Within DFT-r2SCAN, the Ti-V-W-Mn compound TiVWMn in F-43m is found to have a heat of formation of -0.01 eV per atom.